Computed values

Crystal	Case	Functional	Disordering temperature by a learned potential's cluster expansion, scaled to DFT [K]	Temperature of full disorder by a learned potential's cluster expansion, scaled to DFT [K]	Share of antisites at 1000 K by a learned potential's cluster expansion, scaled to DFT [%]	Ordering energy by a learned potential's cluster expansion, scaled to DFT [meV per atom]
chalcopyrite CdGeP2	pair: Cd Ge	PET-MAD scaled to r2SCAN, in a cluster expansion on structures that the potential relaxed and DFT didn't	2840	2890	0.0	118